Computed values

Compound & System & Method & Remark & Isotropic HFCC for ¹³C [MHz] & ¹³C anisotropic hyperfine parameter b (A∥ = a + 2b) [MHz] & Integrated spin magnetization in the atom's Voronoi volume [electrons] & l = 0 projected spin population in the atom's PAW sphere [electrons] & p-orbital spin population in the atom's PAW sphere [electrons] \\
\hline
4H-carborundum & O–F complex ($\mathrm{O_{i}}$–$\mathrm{F_{C}}$), 4H polytype, charge 0, spin 1/2, on the quasi-cubic site of C, about Cs symmetry, nucleus: C with 4 Si at 1.87 to 1.89 Å, 4.54 Å from the atom with the most spin, mean of 2 alike & HSE06 & probably depends on the cell's size & 16.7 & 0.43 & 0.007 & 0.002 & 0.003 \\